## wurtzite-phase Al$_{0.67}$Sc$_{0.33}$N(0001) layer between two molybdenum (110) contacts held at the same potential, 8 cation planes thick, ordered alloy with zigzag chains of the rarer cation, bcc Mo strained to fit the film, single domain, with In in place of all the outermost cations at its top interface, polarized toward the top interface, planes counted from the interface that the polarization points away from
r²SCAN+rVV10 results
remark: not checked against measurements; an interface reacted
local cation–anion polar displacement normal to the interface at cation plane 7: 0.50 Å
local cation–anion polar displacement normal to the interface at cation plane 8: 0.09 Å